First-principles data

trigonal SrMg<sub>5</sub>Sb<sub>4</sub> (No. 164) was studied in DFT-PBEsol, where its elastic-constant Debye temperature T<sub>D</sub> equals 244.9 K.